{"compound": "MnNiZn6", "space_group": "P4/mmm", "method": "r2SCAN", "lattice parameter along the a axis [Å]": 5.331, "length of lattice vector c [Å]": 3.714}
{"compound": "Co2AlSi", "space_group": "P4/mmm", "system": "(110) surface, 7.6 Å film", "method": "PBEsol", "average nearest-neighbor distance [Å]": 2.345, "distance between the top and bottom atomic planes of the slab [Å]": 6.054, "shortest nearest-neighbor distance [Å]": 2.253}
{"compound": "InGa₃Al₄P₈", "space_group": "R3m", "system": "neutral phosphorus-site vacancy (V_P) (site 8 of 8), 48 atoms per supercell", "method": "r2SCAN", "remark": "doubtful", "total spin moment per cell [μB]": 1}
{"compound": "ZnAlNO", "space_group": "Pca2₁", "method": "MACE-MPA-0 (machine-learned potential)", "E_form [eV atom⁻¹]": -1.56}
{"compound": "SnGe₄", "space_group": "I4₁/a", "system": "gallium-on-tin substitution (Ga_Sn), on 1 of 6 sublattice sites", "method": "r2SCAN", "substitution energy E_sub [eV]": -0.01}
{"compound": "In₃BiTe₂", "space_group": "I4/mmm", "system": "gallium-on-indium substitution (Ga_In) (next to 4 Bi and 2 Te), on 1 of 15 sublattice sites", "method": "PBEsol", "DOS within ~0.4 eV of E_F [states/eV per atom]": 0.361}
{"compound": "In₂PSb", "space_group": "P1̄", "system": "arsenic-on-phosphorus substitution (As_P) (6-fold site), on 1 of 9 sublattice sites", "method": "PBEsol", "substitution energy E_sub [eV]": -0.08}
{"compound": "BaSrW₂O₈", "space_group": "I4̄m2", "system": "neutral oxygen-site vacancy (V_O) (site 1 of 2), 36 atoms per supercell", "method": "HSE06", "mean outward NN displacement Δr around the defect [Å]": 0.358, "largest host-atom relaxation distance [Å]": 0.372}
{"compound": "Ag6Zn6Sn", "space_group": "C2/m", "system": "neutral B interstitial, 26-atom cell, from the pure elements", "method": "r2SCAN+SOC", "remark": "doubtful: it includes the strain energy of another functional's geometry", "formation enthalpy [eV]": 2.01}
{"compound": "AgAlSeSO₈", "space_group": "Cm", "method": "r2SCAN", "volume per atom [A^3/atom]": 12.5}
{"compound": "CdHgTe₂", "space_group": "Pnma", "method": "PBEsol", "volume per atom [A^3/atom]": 40.2}
{"compound": "Ba₂Ag₃GaAl₄", "space_group": "P4̄m2", "system": "copper-on-silver substitution (Cu_Ag) (5-fold site), Cu doping level: 6.67%", "method": "PBEsol", "DOS within ~0.4 eV of E_F [states/eV per atom]": 0.568}
{"compound": "CsAcS₂(112̄0)", "space_group": "R3̄m", "system": "film 4.4 angstroms in thickness", "method": "HSEsol", "remark": "doubtful: it includes the strain energy of another functional's geometry", "γ_surf [J m-2]": 0.50}
{"compound": "Cs₆Na₃Ir₃O₂Cl₁₆", "space_group": "P1", "system": "pair arrangement: intermediate", "method": "r2SCAN+D3(BJ)", "total spin moment per cell [μB]": 2, "maximum site-projected spin moment [μB]": 0.487, "pair interaction energy (negative = attractive) [eV]": -0.035}
{"compound": "AgInSeTe", "space_group": "R3m", "system": "(11-20) surface, 8.9 Å film", "method": "LDA", "ionization potential (IP) [eV]": 5.25}
{"compound": "PbClI(100)", "space_group": "P4/nmm", "system": "film 14.2 angstroms in thickness", "method": "PBEsol", "ionization potential (IP) [eV]": 6.32}